Simulation summary

formula & symmetry & case & method & result & lab value \\
\hline
Co1 Nb1 Si1 & F-43m, cubic & - & SevenNet-l3i5 (machine-learned potential) & lowest optical phonon at the zone centre (negative if imaginary) 216.6 cm⁻¹ & - \\
Bi1 La1 & P4/mmm, tetragonal & - & r²SCAN & density 8.908 g/cm³; mean distance to the nearest neighbour 3.507 Å; lattice constant a 4.283 Å; lattice constant c 3.535 Å; mean distance from the Bi site to its 10 nearest neighbours 3.512 Å & - \\
O3 U1 & P6/mmm, hexagonal & - & GGA-PBEsol & bulk modulus 219 GPa & - \\
C$_{8}$H$_{4}$N$_{2}$Se$_{2}$ & P2$_{1}$/c, monoclinic & at 1 GPa & rVV10 & lowest optical phonon at the zone centre (negative if imaginary) 38.42 cm⁻¹ & - \\
Mg1 N1 Sc2 & P6$_{3}$/mmc, hexagonal & +1.5% biaxial strain in the (0001) plane & GGA-PBEsol & volume 17.8 Å³ per atom & - \\
Nb1 Se2 & P6$_{3}$mc, hexagonal & - & HSE06+D3(BJ) & theoretical band gap 0.00 eV & Nb1 Se2 (P63/mmc): band gap = 0 eV (a metal, no gap) \\
InAlTe2 & Cm & - & PET-OMAD-S (machine-learned potential) & lowest optical phonon at the zone centre (negative if imaginary) 28.84 cm⁻¹ & - \\
ZnAlInS2Te2 & C2 & - & PBEsol+D3(BJ) & electron effective mass 0.22 electron masses & - \\